DFT results

| formula | case | functional | distance of closest approach between Li and S atoms [Å] |
|---|---|---|---|
| one Li atom on free-standing monolayer 1H-WS2 with one S vacancy in the upper face | where it lands from above | r²SCAN+rVV10 | 2.69 |